DFT results

oxygen interstitial defect in a-Ga-Zn-O, Ga/Zn = 1/5 (at a site where it rests at charge 0 as a peroxide ion, with O bonded to Zn at 1.99 Å, Zn at 2.02 Å, and O bonded to Zn at 2.05 Å, Zn at 2.12 Å, Fermi level at the conduction band minimum, against ½O2) was studied in r2SCAN meta-GGA (remark: a learned potential made the glass; not checked against measurements, and a related check on crystals missed; one site in one model), where its formation energy (charge 0) equals 0.45 eV and its formation energy (charge -2) equals -1.51 eV. one N atom replacing one O atom in a-InGaZnO4 (at an O site originally bonded to Ga at 1.89 Å, Zn at 2.07 Å, In at 2.13 Å, Zn at 2.15 Å, Fermi level at the conduction band minimum, against ½N2 and ½O2) was studied in DD-PBE0 (remark: a learned potential made the glass; not checked against measurements, and a related check on crystals missed; one site in one model), where its formation energy (charge +1) equals 5.74 eV and its formation energy (charge -1) equals 3.67 eV. SiBrCl adsorbed on Si-terminated C49-TiSi2(021) (axes a < c < b) was studied in r2SCAN+rVV10//rev-vdW-DF2 (remark: the same calculation in rev-vdW-DF2 missed its lab check; some starts fell apart, so it may be short-lived), where its formation energy (against HCl(g), SiH4(g), HBr(g) and H2(g)) equals -2.48 eV. Within RPBE//rev-vdW-DF2, SiH3SiH2 on Si-precovered Ir(111) (7.8 Si/nm²) (1.03 nm² cell) (remark: the same calculation in rev-vdW-DF2 missed its lab check on clean surfaces) is found to have a formation energy (against SiH4(g) and H2(g)) of -0.32 eV. MoO((CH3)3CN) adsorbed on the Mo (321) facet was studied in rev-vdW-DF2 (remark: this method missed its lab check), where its formation energy (against Mo(s), CH4(g), NH3(g), H2O(g) and H2(g)) equals -0.70 eV. Within optB88-vdW//rev-vdW-DF2, Ru(cyclo[C(CHCH3)CHCHCHCHCH])(CH2CHCHCH2) adsorbed on Ru(0001) (remark: the same calculation in rev-vdW-DF2 missed its lab check) is found to have a formation energy (against Ru(s), CH4(g) and H2(g)) of 9.26 eV. cyclo-C(CCH)CCHCHCH adsorbed on Rh(211) was studied in RPBE//rev-vdW-DF2 (remark: the same calculation in rev-vdW-DF2 missed its lab check), where its formation energy (against CH4(g) and H2(g)) equals 9.31 eV. the nitrogen-on-oxygen substitutional defect in amorphous indium-gallium-zinc oxide (In:Ga:Zn molar ratio of 2:1:2) (at an O site originally bonded to Zn at 2.03 Å, Zn at 2.08 Å, In at 2.11 Å, In at 2.25 Å, Fermi level at the conduction band minimum, against ½N2 and ½O2) was studied in r2SCAN meta-GGA (remark: a learned potential made the glass; not checked against measurements, and a related check on crystals missed; one site in one model; in a larger cell the conduction band may take its electrons), where its formation energy (charge +1) equals 5.08 eV. interstitial H near the interface of amorphous Al2O3 on amorphous InGaZnO4 (0.1 Å into the amorphous Al2O3 from interface 2, bonded to 1 O at charge +1, bonded to 1 Ga at charge -1, Fermi level at the VBM of amorphous InGaZnO4, against H2 molecules) was studied in HISS (remark: one site in one model; not checked against measurements), where its formation energy (charge -1) equals 5.04 eV. oxygen interstitial defect in a-Ga-Zn-O, Ga/Zn = 2/1 (at a site where it rests at charge 0 as a peroxide ion, with O bonded to Ga at 1.89 Å, Zn at 2.10 Å, and O bonded to Ga at 1.95 Å, Zn at 2.16 Å, Zn at 2.22 Å, Fermi level at the conduction band minimum, against ½O2) was studied in HISS (remark: a learned potential made the glass; not checked against measurements, and a related check on crystals missed; one site in one model; includes a lasting rearrangement of the glass), where its formation energy (charge 0) equals 1.03 eV and its formation energy (charge -2) equals -3.10 eV. Within RPBE//rev-vdW-DF2, atomic Al adsorbed on Al-terminated θ-CuAl2(001) precovered with 15.7 Al per nm² (1.46 nm² cell) (remark: the same calculation in rev-vdW-DF2 missed its lab check on clean surfaces; the surface itself rearranges) is found to have a formation energy (against Al(s)) of 0.16 eV and a change in adsorption energy from the clean surface (positive if weaker) of 0.12 eV. Within r2SCAN meta-GGA, interstitial F in a non-crystalline In-Ga-Zn mixed oxide (In:Ga:Zn = 5:1:6 by moles of metal) (at a site where it rests at charge -1 as a fluoride ion, with F bonded to Ga at 2.02 Å, In at 2.32 Å, Zn at 2.46 Å, Fermi level at the conduction band minimum, against ½F2) (remark: a learned potential made the glass; not checked against measurements; one site in one model; includes a lasting rearrangement of the glass) is found to have a formation energy (charge -1) of -3.16 eV. the C2H5 adsorbate on the Si termination of hexagonal MoSi2(10-11) was studied in r2SCAN+rVV10//rev-vdW-DF2 (remark: the same calculation in rev-vdW-DF2 missed its lab check), where its formation energy (against CH4(g) and H2(g)) equals 0.60 eV. interstitial O in a non-crystalline In-Ga-Zn mixed oxide (In:Ga:Zn = 3:1:1 by moles of metal) (at a site where it rests at charge 0 as a peroxide ion, with O bonded to In at 2.19 Å, In at 2.24 Å, and O bonded to Zn at 2.05 Å, In at 2.21 Å, In at 2.22 Å, Fermi level at the conduction band minimum, against ½O2) was studied in HSE06 hybrid DFT (remark: a learned potential made the glass; not checked against measurements, and a related check on crystals missed; one site in one model), where its formation energy (charge 0) equals 1.01 eV and its formation energy (charge -2) equals -0.17 eV. Within r2SCAN meta-GGA, interstitial H near the interface of Hf0.5Zr0.5O2/SiO2 on Si(001) (2.8 Å into the amorphous SiO2 from interface 3, the second interface of SiO2 with Hf0.5Zr0.5O2, bonded to 1 O at charge +1, bonded to 1 Hf at charge -1, Fermi level at the VBM of Si, against H2 molecules) (remark: one site in one model; not checked against measurements) is found to have a formation energy (charge +1) of 0.23 eV and a formation energy (charge -1) of 1.00 eV. Within HSE06 hybrid DFT, an O vacancy near the interface of amorphous HfO2 on amorphous Al2O3 (1.9 Å into the amorphous Al2O3 from interface 2, at a site bonded to 3 Al + 1 Hf, Fermi level at the VBM of amorphous HfO2, against O2 molecules) (remark: one site in one model; not converged with the cell's size; not checked against measurements) is found to have a formation energy (charge +1) of 3.02 eV. F on O's site in amorphous In-Ga-Zn oxide (In:Ga:Zn = 2:1:1) (at an O site originally bonded to Ga at 1.87 Å, In at 2.05 Å, In at 2.14 Å, Fermi level at the conduction band minimum, against ½F2 and ½O2) was studied in r2SCAN meta-GGA (remark: a learned potential made the glass; not checked against measurements; one site in one model), where its formation energy (charge +1) equals -0.68 eV. Within optB88-vdW//rev-vdW-DF2, the Si(CH3)2(N(C(CH3)(NCH3))(CH3))–Cu(111) adsorption system (remark: the same calculation in rev-vdW-DF2 missed its lab check) is found to have a formation energy (against CH4(g), NH3(g), SiH4(g) and H2(g)) of 3.21 eV. Within optB88-vdW//rev-vdW-DF2, W(110) with adsorbed CH3CH2CH2CH2 (remark: the same calculation in rev-vdW-DF2 missed its lab check) is found to have a formation energy (against CH4(g) and H2(g)) of 1.50 eV.